Calculated properties

Within HSE06 hybrid DFT, Sn7Se5Te2 (space group R-3m) (+6.75% shear strain between [11-20] and [0001]) is found to have a calculated VBM–CBM gap of 0.00 eV.
FeHgNNi2 (space group P4/mmm, tetragonal) (on the lattice of FeNi2ZnN) was studied in PBEsol+DMFT, where its calculated VBM–CBM gap equals 0.00 eV.
Within HSE06 hybrid DFT, Al2AsSb (space group R3m, rhombohedral) (+3% uniaxial strain along [0001], other dimensions held) is found to have a calculated VBM–CBM gap of 0.98 eV.
Within HSE06 hybrid DFT, AlAs3BGa (space group P3m1, trigonal) (+3% biaxial strain in the (0001) plane) is found to have a calculated VBM–CBM gap of 0.76 eV.